1. ScInN$_2$ (R$\bar{3}$m): HSE theoretical bandgap energy 3.06 eV
2. KSc$_2$F$_7$ (Cmmm): DD-r2SCANH+SOC theoretical bandgap energy 11.98 eV